DFT results

| compound | symmetry | theory | remark | energy of mixing from LaY5N6 and LaLu5N6 in the C2/m structure [meV/atom] |
|---|---|---|---|---|
| LaY2Lu3N6 | C2/m | r2SCAN | doubtful: the cell and its end members may not have kept one structure | 8.437 |